Calculated properties

At the binary-encounter-Bethe (BEB) theory on G0W0 levels//ωB97X-D3(BJ) level, gaseous Si(OH)3(OEt) (name: ethoxytrihydroxysilane) (remark: not checked against measurements) shows a total EI cross section (12 eV) of 0.0960 Å², a total EI cross section (15 eV) of 1.20 Å², a total EI cross section (20 eV) of 4.31 Å², a total EI cross section (30 eV) of 9.40 Å², a total EI cross section (50 eV) of 14.2 Å² and a total EI cross section (70 eV) of 15.6 Å².

According to binary-encounter-Bethe (BEB) theory on G0W0 levels//ωB97X-D3(BJ), gaseous CFCl3 (name: trichlorofluoromethane) (remark: not checked against measurements) has a total EI cross section (12 eV) of 0.0109 Å², a total EI cross section (15 eV) of 1.15 Å², a total EI cross section (20 eV) of 3.76 Å², a total EI cross section (30 eV) of 7.74 Å², a total EI cross section (50 eV) of 11.3 Å² and a total EI cross section (70 eV) of 12.2 Å².

At the binary-encounter-Bethe (BEB) theory on G0W0 levels//ωB97X-D3(BJ) level, gaseous AlOI (name: iodooxoaluminium) (remark: not checked against measurements) shows a total EI cross section (12 eV) of 0.572 Å², a total EI cross section (15 eV) of 2.29 Å², a total EI cross section (20 eV) of 4.79 Å², a total EI cross section (30 eV) of 7.72 Å², a total EI cross section (50 eV) of 9.68 Å² and a total EI cross section (70 eV) of 9.82 Å².

According to binary-encounter-Bethe (BEB) theory on Hartree-Fock orbitals with an ωB97M-V threshold, gaseous SnCl3(OMe) (name: trichloro(methoxo)tin) (remark: not checked against measurements) has a total EI cross section (12 eV) of 0.0934 Å² and a total EI cross section (15 eV) of 1.26 Å².

According to binary-encounter-Bethe (BEB) theory on G0W0 levels//ωB97X-D3(BJ), gaseous NbCl5(NHMe2) (name: pentachloro(dimethylamine)niobium) (remark: not checked against measurements) has a total EI cross section (12 eV) of 0.683 Å², a total EI cross section (15 eV) of 4.46 Å², a total EI cross section (20 eV) of 11.9 Å², a total EI cross section (30 eV) of 21.7 Å², a total EI cross section (50 eV) of 29.4 Å² and a total EI cross section (70 eV) of 30.7 Å².

According to binary-encounter-Bethe (BEB) theory on Hartree-Fock orbitals with an ωB97M-V threshold, gaseous Ni(OH)2 (name: dihydroxonickel) (remark: not checked against measurements) has a total EI cross section (12 eV) of 0.0239 Å².

According to binary-encounter-Bethe (BEB) theory on G0W0 levels//ωB97X-D3(BJ), gaseous AlCl3(SMe2) (name: trichloro(dimethyl sulfide)aluminium) (remark: not checked against measurements) has a total EI cross section (12 eV) of 0.356 Å², a total EI cross section (15 eV) of 3.17 Å², a total EI cross section (20 eV) of 8.67 Å², a total EI cross section (30 eV) of 16.2 Å², a total EI cross section (50 eV) of 21.8 Å² and a total EI cross section (70 eV) of 22.6 Å².